[LAK on r2SCAN geometries] InGaZnO4 with an amorphous structure, O atom (bonded to 1 In, 1 Ga and 2 Zn; to 1 In, 1 Ga and 1 Zn without the defect; 2.76 Å from the defect) at an O vacancy (charge 0; the missing O was bonded to 1 In and 3 Zn; nearest metals In at 1.6 Å, Zn at 1.8 Å, Zn at 2.2 Å, Zn at 2.6 Å and In at 3.2 Å) (remark: such values missed their lab check; a learned potential made the glass): nuclear quadrupole coupling constant C_Q of ¹⁷O = 3.18 MHz